CH2CHCH_ads on ruthenium (0001) was studied in optB88-vdW//rev-vdW-DF2 (remark: the same calculation in rev-vdW-DF2 missed its lab check), where its formation energy (against CH4(g) and H2(g)) equals 2.09 eV.